formula & symmetry & system & method & remark & result \\
\hline
monoclinic Ca$_{2}$NdNbO$_{6}$ & P2$_{1}$ & - & HSE06 under pressure (with r2SCAN's cells and pressures) & 4f levels left out & volume deformation potential a$_{V}$ of the smallest direct HSE06 gap -2.14 eV \\
TaGe2 & P6222 & - & PBEsol & - & net spin moment 0.00 μB/atom \\
monoclinic Sr$_{3}$P$_{14}$ & P2$_{1}$/c & - & r2SCAN & - & incompressibility 25 GPa \\
Sr4Bi2O & I4mm & - & HSE06 & - & calculated band gap E$_{g}$ 1.43 eV \\
tetragonal Li$_{4}$PdAl$_{3}$ & P$\bar{4}$m2 & - & r2SCAN & - & ΔE$_{f}$ -0.38 eV atom⁻¹ \\
tetragonal LiBeAsO$_{4}$ & I$\bar{4}$ & - & r2SCAN & - & incompressibility 73 GPa \\
tetragonal MgHgCd$_{2}$S$_{4}$ & I$\bar{4}$2m & (110) surface & r2SCAN+rVV10 & - & E$_{surf}$ 0.58 J/m^2 \\
HfV2O6 & Pbcn & transition: Curie & HSE06 fit to orders & - & mean-field Curie temperature from HSE06 energy mapping 69 K; Curie–Weiss temperature Θ$_{CW}$ from a spin-model fit to HSE06 energies of magnetic orders 69 K; magnon bandwidth W from a fit to HSE06 energies of magnetic configurations 58 meV; magnon stiffness by total-energy mapping with HSE06 34 meV Å² \\
triclinic Fe$_{4}$Al$_{3}$ & P1 & - & r2SCAN & the magnetic order is undecided & maximum local moment m$_{max}$ 2.80 μ_B; magnetisation μ$_{0M}$ 0.00 T; absolute spin polarisation at the Fermi level 0.00 % \\
trigonal BaMg$_{2}$Cl$_{6}$ & P$\bar{3}$1m & - & r2SCAN & - & net spin moment 0.00 μB/atom \\
cubic GaCr$_{5}$Se$_{8}$ & F$\bar{4}$3m & - & r2SCAN & - & ΔE$_{f}$ -0.81 eV atom⁻¹ \\
SrSeO3 & P21/m & - & r2SCAN & - & net spin moment 0.00 μB/atom \\